Simulation summary

bcc Mo Σ3 (112)[1-10] symmetric tilt grain boundary containing Be solute, substitutional at the most open Mo site, one solute per 0.73 nm² / r²SCAN (remark: this method missed its lab check) / solute segregation energy, referenced to a substitutional site in bulk Mo (negative values favour segregation) 0.14 eV